DFT results

Y2W2O9 (space group P-1) was studied in r²SCAN, where its energy separation between the two highest valence bands equals 0.13 eV.

Within r2SCAN+rVV10, orthorhombic Cs$_{2}$CdZrS$_{4}$ (space group Fddd) is found to have an energy separation between the two highest valence bands of 0.00 eV.